Computed values

Formula  Space group  System  Functional  Result  lab value
Ti3MnFe2  P4/mmm, #123  under 8 GPa pressure  HSEsol  theoretical band gap 0.00 eV  -
AgHg2GaTe4  I-42m, #121  -  DFT (PBEsol)  formation enthalpy -0.18 eV atom⁻¹  -
NbCoRuSi2  I-4m2, #119  -  PET-OMat-S (machine-learned potential)  C44 75.44 GPa; Poisson's ratio ν_H in the Hill approximation 0.309; longitudinal wave speed c_L in a polycrystal 6.585 km s⁻¹; transverse elastic wave velocity in the polycrystal 3.462 km s⁻¹; Debye temperature derived from elastic moduli 477.8 K  -
HfGeO4  P2_12_12, #18  -  PET-OMat-S (machine-learned potential)  bulk modulus 199 GPa  HfGeO4 (I41/a): bulk modulus 242 GPa